formula  system  theory  remark  intrinsic activation energy of the surface step, from the adsorbed reactant [eV]
dissociation of SiF<sub>4</sub>* into SiF<sub>3</sub>* and F* on the Si-terminated (112) surface of tetragonal MoSi<sub>2</sub> precovered with 14.5 F atoms/nm²  slab cell with a surface area of 1.24 nm²  RPBE//rev-vdW-DF2  the surface itself rearranges; the layer rearranges into a lower form than its reference; the layer has a lower arrangement that the search missed; counts from the reactant's rearranged layer; the top may be too high, as its layer is in a higher form than the reactant's; may include a further rebuilding of the surface; only an estimate, as no saddle converged  4.21
reaction P2* → 2 P* on Si-terminated CoSi<sub>2</sub>(111)  -  rev-vdW-DF2  this method missed its lab check; the saddle has no imaginary mode on a rigid slab  0.38